Calculations on Ti6NbVCo8 in I4/mmm with PBEsol+DMFT yield a maximum dynamically screened moment of a d shell in the paramagnetic state of 0.827 Bohr magnetons, a largest instantaneous d-shell moment m_inst of 2.078 Bohr magnetons and an effective mass enhancement of 1.763.